Ga₄In₃MgSr₂ (#115)
functional: r2SCAN
average interband contribution to Im(ε) in the 800–2500 nm range: 25

Zr9Ni11 (I4/m)
functional: r2SCAN
average interband contribution to Im(ε) in the 800–2500 nm range: 44

yttrium trialuminide (#194)
functional: r2SCAN
average interband contribution to Im(ε) in the 800–2500 nm range: 41

SnIr₂Mg₄Ge (#187)
functional: r2SCAN
average interband contribution to Im(ε) in the 800–2500 nm range: 13